Relaxed structures from a DFT study of interstitial C near the interface of nitrided SiO2 on the polar faces of 4H-SiC

They can include metastable forms and reference structures, such as a clean host or a free molecule. Learned potentials proposed many of the starting structures, and made any amorphous part.

A periodic cell (C84H3N13O62Si122, charge -2), relaxed in r2SCAN:
284
Lattice="11.0972 0 0 -0.4268 11.089 0 -0.4669 -0.38 26.8402" pbc="T T T"
C 7.969 0.69 0.547
C 1.996 2.07 0.696
C 10.086 2.996 0.719
C 3.326 7.284 0.726
C 0.275 8.013 0.709
N 4.96 1.351 0.942
C 1.205 5.105 0.884
C 6.436 6.61 0.861
N 8.423 8.864 0.899
N 5.409 9.58 0.882
N 10.549 11.018 0.897
N 4.104 4.278 0.958
N 2.456 10.265 0.952
N 6.991 3.446 1.1
Si 8.603 4.309 1.073
N 9.374 6.013 1.085
Si 5.819 4.762 1.23
Si 9.706 1.192 1.281
Si 5.105 7.826 1.289
Si 2.033 8.568 1.339
Si 10.076 9.339 1.299
Si 7.111 10.019 1.256
Si 1.573 0.346 1.361
Si 6.636 1.843 1.401
Si 3.728 2.596 1.356
Si 0.712 3.376 1.388
Si 2.935 5.519 1.44
Si 8.092 7.159 1.422
Si 4.137 10.753 1.377
Si -0.108 6.334 1.518
C 9.672 1.165 3.193
C 8.802 4.137 3.186
C 5.829 4.824 3.245
C 4.996 7.791 3.22
C 2.002 8.514 3.245
C 10.136 9.27 3.223
C 7.126 10.04 3.199
C 1.576 0.397 3.255
C 6.685 1.822 3.287
C 3.695 2.597 3.258
C 0.724 3.357 3.268
C 2.879 5.579 3.309
C 7.997 7.101 3.308
C 4.137 10.734 3.273
C -0.09 6.328 3.364
Si 8.389 2.414 3.82
Si 7.538 5.338 3.841
Si 8.832 10.514 3.83
Si 6.271 0.134 3.901
Si 3.287 0.881 3.887
Si 0.287 1.631 3.858
Si 5.422 3.11 3.865
Si 2.438 3.844 3.891
Si 10.497 4.588 3.862
Si 4.6 6.059 3.875
Si 1.606 6.804 3.926
Si 9.694 7.562 3.911
Si 6.702 8.308 3.859
Si 3.718 9.009 3.87
Si 0.728 9.756 3.871
C 6.269 0.137 5.804
C 3.286 0.883 5.791
C 0.293 1.622 5.765
C 8.405 2.373 5.754
C 5.422 3.102 5.78
C 2.437 3.845 5.79
C 10.535 4.583 5.777
C 7.547 5.337 5.773
C 4.578 6.072 5.789
C 1.593 6.806 5.819
C 9.689 7.557 5.806
C 6.691 8.296 5.781
C 3.708 9.013 5.788
C 0.727 9.75 5.779
C 8.831 10.498 5.752
Si 1.575 0.387 6.382
Si 9.678 1.134 6.364
Si 6.703 1.874 6.386
Si 3.723 2.613 6.391
Si 0.721 3.354 6.379
Si 8.82 4.102 6.368
Si 5.851 4.833 6.389
Si 2.879 5.573 6.4
Si -0.132 6.313 6.39
Si 7.973 7.054 6.391
Si 4.992 7.789 6.405
Si 2.007 8.526 6.419
Si 10.113 9.275 6.399
Si 7.125 10.006 6.4
Si 4.136 10.737 6.409
C 1.577 0.378 8.276
C 9.683 1.119 8.262
C 6.703 1.874 8.297
C 3.727 2.614 8.285
C 0.728 3.349 8.28
C 8.821 4.101 8.265
C 5.845 4.83 8.302
C 2.875 5.57 8.294
C -0.137 6.316 8.284
C 7.976 7.052 8.306
C 4.988 7.785 8.312
C 2.001 8.523 8.327
C 10.114 9.273 8.306
C 7.125 10.003 8.306
C 4.133 10.737 8.316
Si 10.085 2.852 8.848
Si -0.125 -0.092 8.918
Si 7.981 0.641 8.917
Si 4.994 1.378 8.922
Si 2.027 2.093 8.871
Si 7.127 3.604 8.915
Si 4.143 4.336 8.932
Si 1.159 5.104 8.876
Si 9.262 5.813 8.914
Si 6.269 6.553 8.929
Si 3.284 7.287 8.945
Si 0.286 8.031 8.938
Si 8.408 8.778 8.927
Si 5.416 9.503 8.935
Si 2.422 10.247 8.944
C 2.038 2.078 10.743
C 10.081 2.845 10.709
C 1.16 5.114 10.749
C -0.117 -0.088 10.835
C 7.983 0.641 10.827
C 4.988 1.374 10.829
C 7.133 3.605 10.825
C 9.266 5.808 10.831
C 6.271 6.551 10.838
C 8.41 8.785 10.832
C 5.409 9.491 10.846
C 4.143 4.336 10.854
C 3.275 7.278 10.864
C 0.274 8.025 10.859
C 2.416 10.238 10.866
Si 0.726 3.343 11.143
Si 9.702 1.153 11.426
Si 6.696 1.881 11.43
Si 3.699 2.608 11.45
Si 8.859 4.071 11.427
Si 7.985 7.053 11.43
Si 7.116 10.006 11.444
Si 1.582 0.403 11.489
Si 5.861 4.829 11.469
Si 2.841 5.548 11.481
Si -0.127 6.283 11.478
Si 4.982 7.757 11.486
Si 1.979 8.502 11.48
Si 10.113 9.288 11.467
Si 4.135 10.734 11.451
C 0.728 3.334 12.872
C 9.72 1.177 13.334
C 6.679 1.888 13.306
C 7.994 7.062 13.303
C 7.107 10.013 13.338
C 4.131 10.716 13.348
C 3.683 2.615 13.368
C 8.895 4.054 13.358
C 5.9 4.835 13.395
C 2.821 5.508 13.431
C -0.134 6.258 13.445
C 4.964 7.726 13.418
C 1.963 8.49 13.374
C 10.107 9.317 13.386
C 1.584 0.422 13.491
Si 6.251 0.162 13.935
Si 0.352 1.844 13.895
Si 8.4 2.362 13.924
Si 2.208 3.74 13.886
Si -0.38 4.388 13.897
Si 7.658 5.335 13.923
Si 3.679 8.988 13.927
Si 8.8 10.558 13.94
Si 3.326 0.891 13.995
Si 5.417 3.129 13.983
Si 9.671 7.588 13.957
Si 6.694 8.269 13.968
Si 4.548 5.965 14.057
Si 1.561 6.736 14.081
Si 0.713 9.749 14.066
C 0.73 3.305 15.195
O 7.949 5.458 15.543
H 6.71 8.265 15.451
O 3.626 0.966 15.623
O 8.379 2.19 15.569
O 3.485 8.948 15.555
O 8.551 10.738 15.581
N 6.295 0.403 15.684
N 5.371 3.095 15.749
O 4.55 5.674 15.704
N 9.5 7.783 15.675
N 0.733 9.434 15.82
N 1.627 6.8 15.867
Si 7.915 0.749 16.191
Si 5.048 1.454 16.281
H 0.715 3.28 16.284
Si 2.13 8.443 16.291
Si 8.983 6.326 16.436
Si 5.008 4.482 16.733
O 10.354 5.451 16.71
Si -0.623 8.783 16.701
Si 0.609 6.262 17.187
O 6.124 5.146 17.721
O 0.022 7.689 17.728
O 7.907 0.85 17.772
O 3.908 3.909 17.827
O 8.216 6.766 17.76
O 2.586 8.427 17.819
O 9.773 9.704 17.832
O 4.882 1.486 17.894
Si 6.873 6.325 18.536
O 1.161 5.66 18.612
Si 3.992 2.564 18.748
O 5.937 7.642 18.686
O 0.27 0.658 18.869
O 2.507 1.981 19.002
Si 10.008 10.463 19.239
Si 7.609 0.358 19.276
O 6.019 10.309 19.303
Si 2.456 8.849 19.359
O 2.067 10.418 19.372
Si 1.714 0.731 19.61
Si 5.525 8.81 19.738
O 8.989 -0.272 19.788
O 7.439 5.789 19.943
Si 0.677 6.366 20.042
O 3.934 8.761 19.989
O 7.395 1.705 20.13
O 10.138 6.167 20.111
O 1.411 7.838 20.081
O 4.675 2.764 20.18
O -0.383 9.789 20.569
Si 8.802 5.48 20.773
O 8.897 3.848 20.87
O 6.215 8.409 21.128
O 1.417 0.821 21.211
Si 7.896 2.658 21.36
O 1.202 5.68 21.406
Si 5.108 2.532 21.722
O 6.518 3.316 21.926
Si 0.206 10.623 21.866
O 5.444 0.991 22.12
O 7.597 10.354 22.142
O 8.599 6.09 22.237
O 8.645 1.76 22.476
Si 6.599 9.143 22.505
O 3.876 2.973 22.64
O 10.509 -0.018 22.795
O 1.256 9.833 22.813
Si 8.947 0.256 23.019
Si 1.328 5.76 23.024
O 5.304 9.747 23.247
O 7.313 8.084 23.43
Si 5.277 0.181 23.524
O 1.758 4.278 23.473
Si 7.753 6.545 23.531
O 2.481 6.803 23.466
O 6.464 5.598 23.701
O 3.711 0.169 23.823
O -0.028 6.182 23.775
Si 3.116 3.556 23.944
Si 2.065 10.27 24.172
O 8.564 -0.091 24.563
O 4.151 4.588 24.578
O 6.129 0.833 24.749
O 8.706 6.591 24.807
O 4.705 7.135 24.845
Si 3.114 7.418 24.827
Si 5.362 5.615 24.905
O 2.693 8.973 24.876
O 2.62 2.438 24.994
O 1.53 0.04 25.142
O -0.055 2.088 25.142
Si 10.172 6.062 25.141
O 8.315 2.279 25.247
O 10.042 4.448 25.387
Si 7.587 0.828 25.518
Si 1.406 1.585 25.666
Si 9.747 2.887 25.754
O 2.538 6.672 26.148
O -0.238 7.174 26.144
O 7.406 4.657 26.395
C 6.1 5.182 26.501
H 0.785 4.757 26.635

A periodic cell (C84H3N13O62Si122), relaxed in r2SCAN:
284
Lattice="11.0972 0 0 -0.4268 11.089 0 -0.4669 -0.38 26.8402" pbc="T T T"
C 8.013 0.658 0.557
C 2.053 2.048 0.712
C 6.325 6.577 0.737
C 3.321 7.272 0.706
C 0.209 7.925 0.682
C 10.164 2.906 0.821
N 5.033 1.357 0.948
C 1.224 5.042 0.866
N 8.397 8.768 0.881
N 5.42 9.557 0.878
N 2.468 10.234 0.944
N 10.566 10.947 0.9
N 4.172 4.246 1.009
N 9.248 5.789 1.013
N 7.202 3.493 1.101
Si 9.753 1.106 1.32
Si 5.891 4.7 1.323
Si 5.038 7.865 1.323
Si 2.008 8.532 1.321
Si 10.064 9.271 1.302
Si 7.126 9.986 1.262
Si 1.597 0.31 1.356
Si 6.723 1.84 1.401
Si 3.773 2.563 1.384
Si 0.792 3.312 1.436
Si 2.956 5.487 1.439
Si 8.057 7.063 1.374
Si 4.155 10.747 1.376
Si 8.822 4.08 1.483
Si -0.151 6.225 1.468
C 1.595 0.358 3.249
C 9.702 1.107 3.223
C 5.006 7.757 3.216
C 2.005 8.473 3.222
C 10.139 9.215 3.211
C 7.145 10.001 3.192
C 6.727 1.808 3.281
C 3.729 2.56 3.275
C 0.768 3.312 3.301
C 8.868 4.063 3.335
C 5.876 4.792 3.254
C 2.895 5.543 3.301
C -0.106 6.264 3.317
C 7.982 7.03 3.254
C 4.155 10.706 3.262
Si 6.289 0.104 3.9
Si 3.303 0.844 3.902
Si 0.319 1.582 3.89
Si 8.426 2.324 3.907
Si 5.448 3.067 3.893
Si 2.475 3.804 3.92
Si 10.573 4.54 3.939
Si 7.563 5.297 3.907
Si 4.61 6.026 3.888
Si 1.605 6.765 3.909
Si 9.697 7.511 3.896
Si 6.715 8.272 3.865
Si 3.719 8.983 3.872
Si 0.736 9.716 3.87
Si 8.852 10.462 3.852
C 6.289 0.107 5.796
C 3.305 0.848 5.794
C 0.316 1.585 5.782
C 8.43 2.326 5.795
C 5.449 3.071 5.788
C 2.464 3.812 5.802
C 10.57 4.548 5.813
C 7.57 5.301 5.795
C 4.598 6.037 5.784
C 1.601 6.77 5.798
C 9.698 7.512 5.785
C 6.711 8.258 5.771
C 3.722 8.979 5.777
C 0.741 9.713 5.77
C 8.85 10.457 5.758
Si 1.596 0.347 6.4
Si 9.706 1.087 6.398
Si 6.721 1.836 6.417
Si 3.745 2.578 6.411
Si 0.754 3.313 6.413
Si 8.848 4.063 6.405
Si 5.867 4.8 6.417
Si 2.893 5.542 6.41
Si -0.113 6.284 6.411
Si 7.992 7.024 6.414
Si 5.009 7.757 6.412
Si 2.02 8.491 6.422
Si 10.131 9.234 6.407
Si 7.144 9.973 6.411
Si 4.154 10.704 6.418
C 1.597 0.345 8.281
C 9.704 1.084 8.277
C 6.72 1.842 8.308
C 3.747 2.583 8.29
C 0.751 3.316 8.292
C 8.841 4.07 8.279
C 5.862 4.802 8.307
C 2.892 5.544 8.291
C -0.119 6.291 8.287
C 7.995 7.024 8.309
C 5.006 7.757 8.306
C 2.018 8.492 8.32
C 10.133 9.239 8.303
C 7.142 9.973 8.304
C 4.152 10.706 8.314
Si -0.103 -0.126 8.934
Si 8 0.609 8.934
Si 5.011 1.347 8.939
Si 2.049 2.059 8.888
Si 10.107 2.819 8.868
Si 7.145 3.574 8.934
Si 4.158 4.308 8.944
Si 1.178 5.077 8.889
Si 9.281 5.786 8.931
Si 6.286 6.527 8.941
Si 8.426 8.752 8.939
Si 5.434 9.474 8.945
Si 3.302 7.26 8.953
Si 0.305 8.003 8.951
Si 2.443 10.216 8.954
C 10.098 2.82 10.718
C -0.097 -0.114 10.841
C 8.001 0.617 10.832
C 5.005 1.35 10.834
C 2.057 2.052 10.75
C 7.151 3.581 10.829
C 1.177 5.09 10.751
C 9.284 5.785 10.834
C 6.288 6.529 10.837
C 8.428 8.762 10.834
C 5.427 9.468 10.846
C 4.159 4.312 10.854
C 3.292 7.255 10.861
C 0.292 8.002 10.861
C 2.436 10.213 10.866
Si 0.744 3.319 11.155
Si 9.722 1.128 11.439
Si 6.712 1.857 11.441
Si 8.878 4.049 11.439
Si 8.002 7.032 11.438
Si 1.601 0.379 11.502
Si 3.717 2.585 11.461
Si 5.877 4.806 11.476
Si 2.857 5.525 11.487
Si -0.109 6.261 11.489
Si 4.999 7.736 11.492
Si 1.997 8.48 11.488
Si 10.13 9.265 11.479
Si 7.133 9.983 11.456
Si 4.153 10.71 11.462
C 0.745 3.316 12.88
C 9.737 1.158 13.339
C 6.696 1.871 13.309
C 8.009 7.045 13.303
C 7.123 9.995 13.345
C 3.7 2.598 13.371
C 8.912 4.039 13.361
C 5.915 4.82 13.39
C 2.835 5.491 13.425
C -0.117 6.24 13.445
C 4.98 7.711 13.414
C 1.979 8.473 13.373
C 10.123 9.301 13.39
C 4.148 10.699 13.352
C 1.603 0.404 13.494
Si 6.267 0.147 13.944
Si 0.37 1.827 13.904
Si 8.418 2.348 13.926
Si 2.225 3.724 13.893
Si -0.363 4.371 13.906
Si 7.671 5.319 13.926
Si 3.695 8.971 13.93
Si 3.344 0.875 14.003
Si 5.435 3.116 13.987
Si 4.561 5.952 14.049
Si 9.687 7.571 13.959
Si 6.709 8.25 13.974
Si 8.815 10.543 13.953
Si 1.579 6.721 14.08
Si 0.729 9.732 14.072
C 0.748 3.29 15.202
O 7.948 5.446 15.545
H 6.719 8.242 15.455
O 3.646 0.958 15.628
O 8.398 2.188 15.567
O 3.499 8.932 15.555
O 8.561 10.735 15.592
N 6.311 0.398 15.688
N 5.389 3.097 15.75
O 4.556 5.675 15.69
N 9.51 7.771 15.671
N 0.747 9.421 15.823
N 1.641 6.787 15.859
Si 7.928 0.754 16.197
Si 5.067 1.454 16.283
H 0.734 3.264 16.291
Si 2.146 8.429 16.296
Si 8.98 6.32 16.435
Si 5.017 4.492 16.724
O 10.352 5.442 16.703
Si -0.615 8.772 16.698
Si 0.614 6.248 17.165
O 6.109 5.19 17.715
O 8.207 6.784 17.749
O 0.041 7.679 17.72
O 7.898 0.896 17.776
O 3.918 3.923 17.815
O 2.613 8.412 17.823
O 9.76 9.677 17.829
O 4.907 1.499 17.896
Si 6.85 6.378 18.516
O 1.163 5.655 18.594
Si 3.987 2.572 18.719
O 5.938 7.709 18.689
O 0.262 0.659 18.799
O 2.496 1.991 18.908
Si 9.995 10.48 19.206
Si 7.604 0.41 19.28
O 2.058 10.427 19.341
O 6.004 10.371 19.332
Si 2.464 8.862 19.352
Si 1.708 0.749 19.53
O 8.985 -0.236 19.767
Si 5.525 8.865 19.751
O 7.392 5.855 19.939
O 10.098 6.236 20.019
Si 0.643 6.403 19.98
O 3.935 8.795 20.017
O 1.412 7.852 20.075
O 7.399 1.752 20.153
O 4.621 2.753 20.182
O -0.395 9.839 20.558
Si 8.783 5.561 20.712
O 8.863 3.935 20.866
O 1.417 0.895 21.131
O 6.244 8.488 21.148
Si 7.864 2.748 21.355
O 1.082 5.683 21.363
Si 5.071 2.567 21.715
Si 0.195 10.725 21.808
O 6.465 3.383 21.913
O 7.6 10.518 22.115
O 5.425 1.047 22.17
O 8.632 6.217 22.173
O 8.617 1.913 22.527
Si 6.659 9.271 22.484
O 3.829 2.991 22.645
O 10.521 0.135 22.748
O 1.243 9.955 22.777
Si 8.964 0.399 22.994
Si 1.141 5.758 22.967
O 5.378 9.824 23.281
O 1.64 4.299 23.426
O 6.357 5.89 23.434
Si 7.764 6.696 23.419
O 7.485 8.272 23.416
O 2.162 6.899 23.468
Si 5.292 0.23 23.564
O -0.243 6.095 23.718
O 3.739 0.161 23.921
Si 3.053 3.676 23.87
Si 1.992 10.373 24.159
O 4.025 4.897 24.277
O 4.474 7.494 24.412
Si 5.147 6.03 24.468
O 8.617 0.029 24.551
Si 2.884 7.545 24.748
O 6.137 0.878 24.805
O 8.518 6.461 24.821
O 2.638 2.629 25.044
O 2.377 9.039 24.964
O 1.493 0.196 25.099
Si 10.04 6.027 25.111
O -0.046 2.196 25.216
O 8.268 2.357 25.384
Si 7.602 0.855 25.531
O 9.938 4.459 25.501
Si 1.441 1.707 25.676
Si 9.731 2.897 25.852
O 2.683 6.667 26.111
O -0.325 7.122 26.103
O 5.613 4.407 26.242
C 5.705 5.663 26.217
H 0.801 4.667 26.615

A periodic cell (C84H3N13O62Si122, charge -2), relaxed in r2SCAN:
284
Lattice="11.0972 0 0 -0.4268 11.089 0 -0.4669 -0.38 26.8402" pbc="T T T"
C 8.018 0.639 0.56
C 2.054 2.037 0.713
C 3.309 7.267 0.69
C 0.207 7.916 0.689
C 10.168 2.895 0.825
C 6.333 6.631 0.778
N 5.036 1.35 0.949
C 1.224 5.032 0.869
N 8.405 8.764 0.892
N 5.414 9.555 0.884
N 2.469 10.225 0.948
N 10.571 10.937 0.906
N 4.165 4.236 0.98
N 9.26 5.777 1.02
N 7.221 3.45 1.123
Si 5.92 4.73 1.182
Si 9.755 1.097 1.32
Si 5.04 7.835 1.309
Si 2.011 8.519 1.325
Si 10.061 9.258 1.31
Si 7.122 9.968 1.263
Si 1.601 0.302 1.36
Si 6.728 1.824 1.411
Si 3.781 2.567 1.375
Si 0.795 3.304 1.435
Si 2.97 5.478 1.419
Si 8.049 7.045 1.389
Si 4.162 10.74 1.381
Si 8.815 4.07 1.484
Si -0.154 6.214 1.472
C 9.703 1.101 3.226
C 5.887 4.792 3.222
C 5.001 7.764 3.227
C 2.007 8.471 3.23
C 10.145 9.212 3.221
C 7.147 9.995 3.198
C 1.599 0.356 3.255
C 6.728 1.795 3.292
C 3.736 2.559 3.272
C 0.774 3.308 3.304
C 8.875 4.058 3.34
C 2.9 5.543 3.292
C -0.101 6.262 3.326
C 7.999 7.032 3.281
C 4.156 10.704 3.27
Si 6.292 0.097 3.9
Si 3.309 0.846 3.897
Si 0.321 1.579 3.887
Si 8.427 2.322 3.902
Si 5.46 3.082 3.873
Si 2.485 3.807 3.91
Si 10.577 4.538 3.937
Si 7.56 5.295 3.889
Si 4.626 6.021 3.861
Si 1.614 6.76 3.902
Si 9.7 7.511 3.904
Si 6.719 8.265 3.862
Si 3.724 8.98 3.877
Si 0.74 9.715 3.872
Si 8.855 10.455 3.852
C 6.295 0.104 5.803
C 3.312 0.852 5.797
C 0.323 1.586 5.785
C 8.437 2.324 5.797
C 5.455 3.073 5.783
C 2.472 3.813 5.8
C 10.578 4.549 5.817
C 7.579 5.302 5.795
C 4.607 6.037 5.778
C 1.611 6.77 5.801
C 9.715 7.514 5.798
C 6.72 8.258 5.777
C 3.726 8.983 5.786
C 0.749 9.716 5.777
C 8.859 10.457 5.764
Si 1.604 0.349 6.398
Si 9.712 1.086 6.395
Si 6.725 1.837 6.409
Si 3.754 2.581 6.404
Si 0.762 3.314 6.407
Si 8.853 4.065 6.399
Si 5.875 4.802 6.406
Si 2.905 5.543 6.402
Si -0.103 6.285 6.41
Si 8.001 7.024 6.408
Si 5.016 7.757 6.403
Si 2.027 8.492 6.421
Si 10.139 9.234 6.408
Si 7.151 9.969 6.409
Si 4.158 10.704 6.418
C 1.601 0.345 8.285
C 9.708 1.084 8.281
C 6.723 1.843 8.307
C 3.751 2.584 8.293
C 0.756 3.317 8.294
C 8.846 4.069 8.281
C 5.866 4.802 8.308
C 2.897 5.543 8.293
C -0.114 6.289 8.294
C 7.999 7.023 8.313
C 5.01 7.757 8.307
C 2.021 8.491 8.325
C 10.137 9.24 8.31
C 7.146 9.973 8.308
C 4.155 10.706 8.319
Si -0.101 -0.125 8.935
Si 8.001 0.609 8.932
Si 5.015 1.347 8.936
Si 2.051 2.061 8.888
Si 10.112 2.82 8.867
Si 7.148 3.575 8.928
Si 4.162 4.309 8.941
Si 1.182 5.075 8.889
Si 9.284 5.785 8.929
Si 6.289 6.527 8.937
Si 8.429 8.751 8.937
Si 5.437 9.475 8.943
Si 3.306 7.261 8.951
Si 0.309 8.002 8.951
Si 2.445 10.215 8.953
C 10.1 2.82 10.723
C -0.097 -0.113 10.845
C 8 0.616 10.833
C 5.006 1.35 10.835
C 2.055 2.053 10.754
C 7.15 3.581 10.829
C 1.178 5.088 10.757
C 9.285 5.784 10.837
C 6.287 6.529 10.84
C 8.426 8.762 10.837
C 4.159 4.311 10.858
C 3.293 7.254 10.864
C 0.291 8.002 10.864
C 5.426 9.467 10.85
C 2.434 10.21 10.868
Si 0.745 3.318 11.16
Si 9.72 1.129 11.438
Si 6.713 1.856 11.438
Si 8.878 4.048 11.438
Si 8.003 7.03 11.435
Si 1.605 0.381 11.504
Si 3.716 2.582 11.462
Si 5.878 4.806 11.473
Si 2.855 5.527 11.488
Si -0.106 6.26 11.488
Si 4.998 7.737 11.489
Si 1.997 8.477 11.488
Si 10.131 9.265 11.476
Si 7.131 9.984 11.454
Si 4.151 10.711 11.461
C 0.749 3.314 12.889
C 9.737 1.158 13.341
C 6.696 1.872 13.311
C 8.01 7.046 13.305
C 7.125 9.995 13.347
C 3.701 2.599 13.374
C 8.914 4.04 13.363
C 5.915 4.819 13.393
C 2.836 5.491 13.429
C -0.116 6.24 13.449
C 4.981 7.709 13.417
C 1.98 8.474 13.379
C 10.125 9.302 13.393
C 4.15 10.697 13.357
C 1.606 0.405 13.496
Si 6.267 0.146 13.941
Si 0.369 1.822 13.914
Si 8.418 2.348 13.921
Si 2.231 3.725 13.904
Si -0.363 4.37 13.908
Si 7.672 5.319 13.923
Si 3.697 8.97 13.931
Si 3.346 0.875 13.998
Si 5.433 3.117 13.985
Si 4.562 5.952 14.048
Si 9.689 7.571 13.953
Si 6.711 8.25 13.972
Si 8.816 10.544 13.952
Si 1.579 6.72 14.078
Si 0.73 9.737 14.071
C 0.749 3.29 15.21
O 7.947 5.446 15.545
H 6.723 8.243 15.454
O 3.646 0.959 15.63
O 8.396 2.19 15.566
O 3.501 8.925 15.56
O 8.557 10.735 15.593
N 6.309 0.399 15.689
O 4.558 5.679 15.695
N 9.514 7.77 15.669
N 5.39 3.098 15.752
N 0.749 9.424 15.826
N 1.637 6.786 15.867
Si 7.926 0.757 16.193
Si 5.066 1.456 16.282
H 0.734 3.266 16.3
Si 2.144 8.427 16.296
Si 8.978 6.324 16.432
Si 5.016 4.493 16.722
O 10.345 5.446 16.72
Si -0.615 8.772 16.694
Si 0.609 6.253 17.174
O 6.11 5.189 17.712
O 8.199 6.797 17.741
O 0.037 7.686 17.724
O 7.897 0.9 17.772
O 3.921 3.926 17.82
O 2.606 8.418 17.826
O 9.751 9.677 17.822
O 4.909 1.503 17.898
Si 6.848 6.381 18.512
O 1.152 5.66 18.605
Si 3.99 2.575 18.726
O 5.93 7.709 18.682
O 0.264 0.656 18.775
O 2.495 1.991 18.896
Si 9.993 10.483 19.195
Si 7.6 0.414 19.276
O 2.058 10.432 19.348
O 6.002 10.372 19.319
Si 2.459 8.864 19.358
Si 1.702 0.753 19.521
Si 5.525 8.865 19.749
O 8.985 -0.228 19.757
O 7.392 5.851 19.928
O 10.088 6.246 20.037
Si 0.634 6.402 19.999
O 3.933 8.798 20.012
O 7.396 1.758 20.143
O 1.408 7.853 20.079
O 4.609 2.755 20.192
O -0.395 9.848 20.545
Si 8.77 5.563 20.729
O 8.865 3.933 20.852
O 1.391 0.916 21.113
O 6.251 8.49 21.134
Si 7.862 2.752 21.351
O 1.079 5.675 21.369
Si 5.068 2.592 21.734
Si 0.186 10.739 21.802
O 6.47 3.403 21.893
O 7.591 10.518 22.102
O 5.436 1.072 22.177
O 8.586 6.202 22.183
O 8.61 1.909 22.517
Si 6.656 9.265 22.484
O 10.505 0.137 22.733
O 3.84 3.022 22.664
O 1.246 9.979 22.753
Si 8.948 0.395 22.996
Si 1.145 5.759 22.983
O 5.363 9.832 23.249
O 1.658 4.306 23.434
O 6.283 5.924 23.418
Si 7.706 6.678 23.439
O 7.489 8.273 23.407
O 2.146 6.925 23.45
Si 5.293 0.237 23.563
O -0.247 6.081 23.716
O 3.735 0.179 23.895
Si 3.076 3.707 23.913
Si 1.991 10.389 24.146
O 4.026 4.914 24.337
O 4.448 7.517 24.418
O 8.604 0.013 24.543
Si 5.16 6.059 24.595
Si 2.872 7.553 24.747
O 6.141 0.863 24.806
O 8.522 6.463 24.8
O 2.366 9.057 24.938
O 2.637 2.625 25.045
O 1.485 0.209 25.076
Si 10.028 6.024 25.114
O -0.047 2.198 25.215
O 8.281 2.335 25.376
Si 7.603 0.844 25.548
O 9.934 4.453 25.496
Si 1.439 1.712 25.682
Si 9.73 2.895 25.863
O 2.556 6.706 26.099
O -0.35 7.126 26.105
C 5.802 5.799 26.217
O 5.779 4.428 26.287
H 0.793 4.663 26.618
